Formula & Space group & System & Method & Result \\
\hline
quartz-type GeO2 & - & Si_Ge defect, charge 0, C2 symmetry, local vibrational mode: the 8th highest of 10, in a phonon gap & r²SCAN & mode kinetic energy fraction on O at 1.62 Å from the defect Si atom (higher value of 2 such neighbors) 0.21; fraction of the mode's kinetic energy on an O atom 1.62 Å from the defect's Si (smaller fraction of 2 such atoms) 0.21; KE(defect Si)/KE(mode) 0.19; mode kinetic energy fraction on O at 1.63 Å from the defect Si atom (higher value of 2 such neighbors) 0.09; fraction of the mode's kinetic energy on an O atom 1.63 Å from the defect's Si (smaller fraction of 2 such atoms) 0.09; fraction of the mode's kinetic energy on a nearby Ge atom (larger contribution of 2 such atoms) 0.03 \\
zinc-blende InP & F-43m & P on In's site next to Sn on In's site, charge +1, Cs symmetry, local vibrational mode: the 7th highest of 11, mostly of atoms other than the defect's P, in a phonon gap & r²SCAN & highest proportion of the mode's vibrational kinetic energy localised on any one of the 3 P neighbours 2.26 Å from the P of the defect 0.46; weight in the mode's kinetic energy distribution (KED) of a single P at 2.26 Å from the defect P, 2nd highest of 3 such atoms 0.23; 3rd largest fractional contribution to the kinetic energy of the mode among the 3 phosphorus atoms 2.26 Å from the defect's phosphorus atom 0.07; KE(defect P)/KE(mode) 0.05 \\